Calculated properties

## sapphire (aluminium oxide), copper–lanthanum defect pair (Cu_{i}–La_{Al}), charge 0, spin 1/2, about C1 symmetry, nucleus: Al with 6 O at 1.77 to 2.11 Å, 4.08 Å from the atom with the most spin
HSE06 results
remark: this charge is never the stable one
quadrupole coupling eQVzz/h of ²⁷Al: -15.5 MHz
field-gradient asymmetry η: 0.05
net spin on the atom (in its Voronoi cell): 0.006 electrons
net s spin on the atom (in its PAW sphere): 0.003 electrons
net p spin on the atom (in its PAW sphere): 0.003 electrons
net d spin on the atom (in its PAW sphere): 0.001 electrons

## wurtzite aluminium nitride, nitrogen–nitrogen defect pair (N_{i}–N_{i}), charge +1, spin 1/2, about C1 symmetry, nucleus: Al with 5 N at 1.78 to 2.28 Å, 2.28 Å from the atom with the most spin
r2SCAN on HSE06 geometries results
quadrupole coupling eQVzz/h of ²⁷Al: -17.7 MHz
net spin on the atom (in its Voronoi cell): 0.007 electrons